rutile SnO2 in P42/mnm, vacancy of Sn, net spin 1 μB at charge -3 and 0 μB at charge -4 | HISS (remark: an unsure charge correction; such values missed their lab check) | PL FWHM (0 K, hole capture, initial charge -4): 0.55 eV